formula & functional & remark & log10 of the forward rate constant in s⁻¹ at 200 °C, per site at unit coverages & log10 of the forward rate constant in s⁻¹ at 300 °C, per site at unit coverages & log10 of the forward rate constant in s⁻¹ at 400 °C, per site at unit coverages & log₁₀(k_−1/s⁻¹), reverse step, per site with θ = 1 for each reacting adsorbate, T = 300 °C \\
\hline
the reaction CHCHCHCHCCHCH* + O* → CHCHCCHCHCHC* + OH* on Rh(100) & harmonic transition-state theory on optB88-vdW//rev-vdW-DF2 & the same calculation in rev-vdW-DF2 missed its lab check on barriers & 4.2 & 5.6 & 6.6 & 4.1 \\